Calculated properties

Ru at the Σ13 (510)[001] symmetric tilt grain boundary in bcc Mo, substituting for Mo 3.0 Å from the boundary plane, one solute atom per 0.76 nm² / r2SCAN meta-GGA (remark: this method missed its lab check) / segregation energy ΔE$_{seg}$ from a bulk Mo substitutional site (negative if bound): -0.26 eV